DFT results

1. half-Heusler TiCoAs: SCAN E_f -0.92 eV/atom